Within HSE06, interstitial Ru in monoclinic HfO2 (P21/c) (net spin 1 μB at charge +1 and 0 μB at charge 0) (remark: the host also self-traps holes; such energies were too low in their lab check) is found to have a vertical emission energy if radiative (hole capture at charge 0) of 2.98 eV and a vertical photoionization energy (hole release from charge +1) of 4.81 eV.